Simulation summary

When the complex formed by a vacancy on the nitrogen sublattice and beryllium on the gallium site in GaN (spin-polarized, total moment 1 μB at charge state +1 and 0 μB at charge state 0) is calculated with HISS (remark: one charge is never the lowest (negative U)), the mass-weighted displacement ΔQ between charge states +1 and 0 is 3.69 amu^½ Å and the maximum atomic displacement between charge states +1 and 0 is 0.24 angstrom.